{"compound": "CoNi2PdGe2Si2", "space_group": "Pm", "method": "PBE", "theoretical density [g/cm^3]": 7.394, "average nearest-neighbor distance [Å]": 2.337, "unit-cell parameter a [Å]": 5.441, "b-axis lattice constant [Å]": 3.349, "c-axis length [Å]": 5.968, "conventional unit-cell parameter β [degrees]": 90.41}
{"compound": "trigonal Ta2NbSi9C12", "space_group": "P31m", "method": "PBE", "theoretical density [g/cm^3]": 5.123, "average nearest-neighbor distance [Å]": 1.926, "unit-cell parameter a [Å]": 5.479, "c-axis length [Å]": 10.62, "average distance d_avg from Ta to the 4 nearest atoms [Å]": 2.073, "average distance d_avg from Nb to the 4 nearest atoms [Å]": 2.089}
{"compound": "monoclinic Ba2FeNiF8", "space_group": "Cm", "method": "PBEsol", "theoretical density [g/cm^3]": 5.135, "average nearest-neighbor distance [Å]": 2.104, "unit-cell parameter a [Å]": 14.57, "b-axis lattice constant [Å]": 4.197, "c-axis length [Å]": 5.725, "conventional unit-cell parameter β [degrees]": 90.55}
{"compound": "monoclinic Mg2ZnCd5O8", "space_group": "Cm", "method": "r2SCAN", "theoretical density [g/cm^3]": 5.734, "average nearest-neighbor distance [Å]": 2.039, "unit-cell parameter a [Å]": 12.16, "b-axis lattice constant [Å]": 6.937, "c-axis length [Å]": 5.522, "conventional unit-cell parameter β [degrees]": 90.39}
{"compound": "orthorhombic Fe2CoPt3Ni2", "space_group": "Fmm2", "method": "PBEsol", "theoretical density [g/cm^3]": 14.36, "average nearest-neighbor distance [Å]": 2.567, "unit-cell parameter a [Å]": 5.290, "b-axis lattice constant [Å]": 8.364, "c-axis length [Å]": 9.128, "average distance d_avg from Pt to the 12 nearest atoms [Å]": 2.616}
{"compound": "monoclinic VNbSe5", "space_group": "P2/m", "method": "PBEsol", "theoretical density [g/cm^3]": 5.093, "average nearest-neighbor distance [Å]": 2.378, "unit-cell parameter a [Å]": 6.000, "b-axis lattice constant [Å]": 3.754, "c-axis length [Å]": 15.61, "conventional unit-cell parameter β [degrees]": 91.71}
{"compound": "monoclinic Sb4SeS3I4", "space_group": "Pm", "method": "PBE+D3(BJ)", "theoretical density [g/cm^3]": 5.523, "average nearest-neighbor distance [Å]": 2.738, "unit-cell parameter a [Å]": 8.491, "b-axis lattice constant [Å]": 4.069, "c-axis length [Å]": 10.18, "conventional unit-cell parameter β [degrees]": 90.62}
{"compound": "orthorhombic LiZn", "space_group": "Cmmm", "method": "PBE", "theoretical density [g/cm^3]": 4.078, "average nearest-neighbor distance [Å]": 2.637, "unit-cell parameter a [Å]": 4.400, "b-axis lattice constant [Å]": 9.214, "c-axis length [Å]": 4.358, "average distance d_avg from Li to the 12 nearest atoms [Å]": 2.811}
{"compound": "Sc4Au4SnGe3", "space_group": "P-43m", "method": "r2SCAN", "theoretical density [g/cm^3]": 8.681, "average nearest-neighbor distance [Å]": 2.710, "unit-cell parameter a [Å]": 6.295, "average distance d_avg from Sn to the 4 nearest atoms [Å]": 2.773, "average distance d_avg from Ge to the 4 nearest atoms [Å]": 2.710}
{"compound": "cubic CoAg3", "space_group": "Pm-3m", "method": "PBEsol", "theoretical density [g/cm^3]": 10.38, "average nearest-neighbor distance [Å]": 2.786, "unit-cell parameter a [Å]": 3.940, "average distance d_avg from Ag to the 12 nearest atoms [Å]": 2.786, "average distance d_avg from Co to the 12 nearest atoms [Å]": 2.786}
{"compound": "orthorhombic Ni2PtPd3Si3", "space_group": "Amm2", "method": "PBEsol", "theoretical density [g/cm^3]": 10.04, "average nearest-neighbor distance [Å]": 2.387, "unit-cell parameter a [Å]": 3.273, "b-axis lattice constant [Å]": 11.15, "c-axis length [Å]": 6.492, "average distance d_avg from Pt to the 4 nearest atoms [Å]": 2.386}
{"compound": "monoclinic Mg4Zn4Te7Se", "space_group": "Pm", "method": "PBE", "theoretical density [g/cm^3]": 4.434, "average nearest-neighbor distance [Å]": 2.681, "unit-cell parameter a [Å]": 7.665, "b-axis lattice constant [Å]": 4.434, "c-axis length [Å]": 14.67, "conventional unit-cell parameter β [degrees]": 90.01}
{"compound": "HgZn3Te4", "space_group": "Cm", "method": "r2SCAN", "theoretical density [g/cm^3]": 6.232, "average nearest-neighbor distance [Å]": 2.672, "unit-cell parameter a [Å]": 16.34, "b-axis lattice constant [Å]": 4.385, "c-axis length [Å]": 7.611, "conventional unit-cell parameter β [degrees]": 117.6}
{"compound": "cubic ordered In0.25Ga0.75Sb", "space_group": "P-43m", "method": "r2SCAN", "theoretical density [g/cm^3]": 5.540, "average nearest-neighbor distance [Å]": 2.689, "unit-cell parameter a [Å]": 6.241, "average distance d_avg from Ga to the 4 nearest atoms [Å]": 2.674}
{"compound": "cubic AgHg3Li12", "space_group": "Pm-3m", "method": "PBE", "theoretical density [g/cm^3]": 4.757, "average nearest-neighbor distance [Å]": 2.810, "unit-cell parameter a [Å]": 6.517, "average distance d_avg from Hg to the 8 nearest atoms [Å]": 2.830, "average distance d_avg from Ag to the 8 nearest atoms [Å]": 2.799}
{"compound": "Co3Ir", "space_group": "Pm-3m", "method": "PBE", "theoretical density [g/cm^3]": 12.87, "average nearest-neighbor distance [Å]": 2.563, "unit-cell parameter a [Å]": 3.625, "average distance d_avg from Ir to the 12 nearest atoms [Å]": 2.563, "average distance d_avg from Co to the 12 nearest atoms [Å]": 2.563}